formula  symmetry  case  functional  remark  result
TiNb3Mo2C3  P3m1, trigonal  nitrogen substituting for carbon (next to 3 Mo and 3 Nb), x_N = 16.7%  r²SCAN  -  unit-cell parameter a 3.091 Å; unit cell dimension c 14.46 Å; average nearest-neighbor distance at the 6-coordinate dopant site 2.135 Å; relative change in mean atomic volume -0.333 %
Ti2GaAs3  P-6m2, hexagonal  neutral gallium vacancy defect, supercell size: 24 atoms  PBE  -  average outward movement of the atoms coordinating the defect site 0.001 Å; maximum host-atom displacement Δr_max 0.070 Å
CoNiGeSi  Pmn2_1, orthorhombic  neutral antisite silicon on the germanium sublattice, 32-atom supercell, referenced to the pure elements  PW91  doubtful: it includes the strain energy of another functional's geometry  formation energy -0.6 eV
ordered ScTa0.5Nb0.5Ru2Si2  Pm, monoclinic  -  RPBE  -  DOS within ~0.4 eV of EF 0.550 states/eV per atom
antifluorite Rh2P  -  neutral phosphorus vacancy defect, 24-atom host supercell, Rh-rich regime  PBEsol  -  formation energy 3.2 eV
SnSSe  Pm  sheet, 2 layers  PBE+D3(BJ)  doubtful  ionisation energy 5.9 eV
Pb4SnS2Te3(11-20)  R-3m, rhombohedral  t_film = 8.8 Å  HSE03  -  electron affinity 3.5 eV
WMoS3Te  -  sheet  HSE06  doubtful  ionisation energy 6.3 eV
Ta2W3CN4  P-6m2  O substituting for C, 1 in 4  PBEsol  -  unit-cell parameter a 2.895 Å; unit cell dimension c 14.34 Å; average nearest-neighbor distance at the 6-coordinate dopant site 2.233 Å; relative change in mean atomic volume -0.329 %
ordered Ta0.5Nb0.5C  R-3m, rhombohedral  tungsten substituting for niobium, 1 in every 7 substituted  r²SCAN  -  substitutional energy 1.9 eV
ordered MoS0.5Se0.5Te  P3m1, trigonal  bismuth substituting for sulfur, 1 in every 4 substituted  PBE+D3(BJ)  -  substitutional energy 2.1 eV
Cd4ZnS2Se3  Imm2  -  PET-OMAD-S (machine-learned potential)  without LO-TO splitting  maximum zone-center phonon frequency (no LO-TO splitting) 301 cm⁻¹